Within DFT-PBEsol, Li3Lu2ScPt3Sn3 (Imm2) (on the lattice of Li3Lu2ScPt3Ge3) is found to have a lowest zone-center optical phonon frequency (negative if imaginary) of 76.25 1/cm.

Cs2GeCl5I (I4mm) (+0.75% biaxial strain in the (110) plane) was studied in DFT-PBEsol, where its lowest zone-center optical phonon frequency (negative if imaginary) equals 32.65 1/cm.